First-principles data

KSrHg2Sb2 in P-3m1 | r2SCAN | bulk modulus B: 24 GPa
VPbO$_3$ in Pnma, No. 62 | r²SCAN+U | bulk modulus B: 35 GPa